Simulation summary

crystal  system  method  remark  ionic polarization P_ion (nominal charges) [μC/cm2]
Ruddlesden-Popper Sr4Ti3O10  (001) film at +1% biaxial strain, space group Fmm2, the ideal Ruddlesden-Popper cell's axes a ≤ b  r²SCAN+rVV10  not checked against measurements; functionals disagree on whether it's polar; the cell is polar, so this may be a frozen ferroelectric's response  7.4
Al-substituted rutile TiO2 (16-f.u. supercell, 2 Al_Ti, 1 oxygen vacancy)  lowest arrangement found, (001) film at -1% biaxial strain, space group Fmm2, the ideal rutile cell's axes a ≤ b  r²SCAN+rVV10  not checked against measurements; the rutile cell can't hold a distortion that may lower it; functionals disagree on whether it's polar; the cell is polar, so this may be a frozen ferroelectric's response; undoped rutile TiO2 comes out much too soft; includes local shifts around the defects  7.6